Computed values

[optB88-vdW//rev-vdW-DF2] Co(CO)₃(NO) adsorbate on the Si termination of CoSi₂(111) with an existing CO adlayer (3.6 CO nm⁻²), supercell area of 1.12 nm² (remark: the same calculation in rev-vdW-DF2 missed its lab check on clean surfaces): adsorption energy ΔE_ads (exothermic negative) = -0.69 eV
[ωB97M-V//r²SCAN+rVV10] SiF₄ adsorbate on a hydroxylated In₂O₃(111) surface (bixbyite structure) with a bridging OH coverage of 3.4 per nm², 0.56 intact molecules per nm² (remark: not checked against measurements): adsorbate binding energy Eb (more negative = stronger binding) = -1.69 eV
[ωB97M-V//r²SCAN+rVV10] F₂ on aminated monoclinic HfO₂(001) bearing 3.8 nm⁻² bridging NH₂ and 3.8 nm⁻² bridging OH, 0.95 intact molecules per nm² (remark: not checked against measurements; the surface is metastable, as it has a lower form; at best metastable, as a reacted form is lower in r2SCAN+rVV10): adsorbate binding energy Eb (more negative = stronger binding) = 0.16 eV
[RPBE//rev-vdW-DF2] RhCl(PF3)2 adsorbed on Rh(111) precovered with 23.5 B per nm², 1.57 nm² cell (remark: the same calculation in rev-vdW-DF2 missed its lab check on clean surfaces; the surface itself rearranges; a bond is so stretched that an adsorbate may be little more than its pieces; the layer rearranges into a higher form than its reference, and a lower one may exist; it may split as it lands; the layer has a lower arrangement that the search missed; the search may have missed a lower arrangement of the layer): adsorption energy ΔE_ads (exothermic negative) = -2.58 eV
[vdW-DF2] methanol adsorbed on clean TiC(100), 0.82 intact molecules per nm² (remark: the same calculation in r2SCAN+rVV10 missed its lab check): adsorbate binding energy Eb (more negative = stronger binding) = -0.67 eV
[rev-vdW-DF2] SiBr₃I(ads) on the mixed Si–Ti termination of C54-TiSi₂(131) (unit cell edges a < b < c) (remark: this method missed its lab check; an adsorbate has partly split; some starts fell apart, so it may be short-lived): adsorption energy ΔE_ads (exothermic negative) = -2.51 eV, E_f (vs. HBr(g), SiH₄(g), HI(g), H₂(g)) = -5.41 eV
[r²SCAN+rVV10//rev-vdW-DF2] CH₃CH₂I on Cp-precovered Ir(111) (1.9 Cp/nm²), supercell area of 1.61 nm² (remark: the same calculation in rev-vdW-DF2 missed its lab check on clean surfaces; the layer has a lower arrangement that the search missed): adsorption energy ΔE_ads (exothermic negative) = -1.12 eV
[rev-vdW-DF2//r²SCAN+rVV10] Hf(NMe2)4 adsorbed on bare zinc-blende ZnS(110), 0.82 intact molecules per nm² (remark: the same calculation in r2SCAN+rVV10 missed its lab check): adsorbate binding energy Eb (more negative = stronger binding) = -1.60 eV
[r²SCAN+rVV10//rev-vdW-DF2] Ni(CH2CHCH2)2 adsorbed on Ni-terminated δ-Ni2Si(100) (axes b < a < c) precovered with 22.9 Ni per nm², supercell area of 1.05 nm² (remark: the same calculation in rev-vdW-DF2 missed its lab check on clean surfaces; may include the slab's own magnetism; close to its periodic image, so may depend on the cell's size; an adsorbed state may be short-lived): adsorption energy ΔE_ads (exothermic negative) = -3.77 eV, adsorption energy relative to that on the clean surface (positive = destabilized) = -0.40 eV
[r²SCAN+rVV10 in VASP] GaMe3 adsorbed on bare amorphous Al2O3, 0.90 intact molecules per nm² (remark: not checked against measurements; partly dissociated, with a bond stretched by over 18%; one small patch, and a learned potential made the glass; at best metastable, as a reacted form is lower in r2SCAN+rVV10): adsorbate binding energy Eb (more negative = stronger binding) = -1.94 eV
[RPBE//rev-vdW-DF2] Al(N(CH3)2)2(Me-amd) adsorbed on Al-terminated NiAl(100), Me-amd: N,N'-dimethylacetamidinate (remark: the same calculation in rev-vdW-DF2 missed its lab check): adsorption energy ΔE_ads (exothermic negative) = -1.56 eV, formation energy referenced to solid Al and gas-phase CH₄, NH₃ and H₂ = 7.16 eV
[r²SCAN+rVV10] pyridine adsorbed on bare β-Si3N4(10-10), 0.76 intact molecules per nm² (remark: not checked against measurements; the gap nearly closes, so it's sensitive to the cell and method; a bond of the surface opens): adsorbate binding energy Eb (more negative = stronger binding) = -2.73 eV